At the TASK level, interstitial H near the interface of Al2SiO5 on GaN(0001) (2.3 Å into the amorphous Al2SiO5 from interface 2, the N face, (000-1), of GaN against Al2SiO5, bonded to 2 O at charge +1, bonded to 1 Al at charge -1) (remark: one site in one model; one charge is only metastable; the H stays a proton, with its electrons on the stack's own atoms; the same calculation in HSE06 missed its lab check) shows a transition level above valence band of GaN (+1/0) of 3.80 eV.